Task: estimate the RPBE ΔSCF on r²SCAN+rVV10 geometries result for a surface Mo atom (bonded to O and 10 Mo, and to O of the adsorbate; 1.1 Å below the adsorbate-free surface's top heavy atom; one of 4 alike) beside reacted H2O2 (split into 2 × OH (on Mo)) on Mo(110)-(2×1) with 0.5 ML of O in threefold hollow sites (coverage 0.89 per nm²) (remark: other products may be lower).
Answer: Mo 3d5/2 binding energy (referenced to the Fermi level, calibrated to one measured line) 228.08 eV and Mo 3d5/2 relative binding energy (substrate line set to zero) 0.19 eV